Simulation summary

bare Ru(0001), reaction Ru(tmm)(CO)3 → C7H5O3Ru* + H* (by C-H scission; Ru(tmm)(CO)3 = tricarbonyl(trimethylenemethane)ruthenium) at a full inhibitor layer of N,N-dimethylaniline (bound by PhNMe2 → C8H10N* + ½ H2; 1.9 per nm²), 1.57 nm² cell / r2SCAN+rVV10 (remark: the inhibitors move aside, over an unknown barrier) / Bader charge of the reacting Ru atom at the transition state 0.14 e / Bader charge of the reacting C atom at the transition state -0.26 e / Bader charge of the reacting H atom at the transition state -0.04 e